Simulation summary

| compound | symmetry | case | theory | result |
|---|---|---|---|---|
| trigonal CsHgTlCl$_{6}$ | P312 | uniaxially strained by +3% along [11-20], zero transverse strain | PBEsol | strain energy 2.212 meV/atom; σ$_{uniaxial}$ (tensile > 0) 0.731 GPa |
| rhombohedral InGa$_{3}$Al$_{3}$As$_{7}$ | R3m | (0001) plane strained biaxially by -2.25% | GFN1-xTB (tight binding) | strain energy 8.911 meV/atom; average in-plane stress (tensile positive) -2.859 GPa |
| reidite (ZrSiO$_{4}$) | I4$_{1}$/a | (110) plane strained biaxially by +0.75% | rigid-ion Morse (force field) | strain energy 1.695 meV/atom; average in-plane stress (tensile positive) 3.592 GPa |
| Y2C3N6 | C2/m | -1.2% biaxial strain in the (001) plane | r²SCAN | strain energy 2.386 meV/atom; average in-plane stress (tensile positive) -2.189 GPa |
| cubic UNi$_{5}$ | F-43m | (111) plane strained biaxially by +4.5% | r²SCAN | strain energy 47.32 meV/atom; average in-plane stress (tensile positive) 12.54 GPa |
| monoclinic RuPd$_{5}$ | C2/m | [100] axis strained uniaxially by +1.6% | MACE-MPA-0 (machine-learned potential) | strain energy 2.014 meV/atom; σ$_{uniaxial}$ (tensile > 0) 2.654 GPa |
| rhombohedral CuGaTi$_{2}$O$_{6}$ | R3 | (10-10) plane strained biaxially by -3.6% | MACE-MPA-0 (machine-learned potential) | strain energy 22.61 meV/atom; average in-plane stress (tensile positive) -9.634 GPa |
| Rh2O3(II)-type Fe2O3 | Pbcn | +1% uniaxial strain along [100] | rigid-ion Morse (force field) | strain energy 0.871 meV/atom; σ$_{uniaxial}$ (tensile > 0) 2.972 GPa |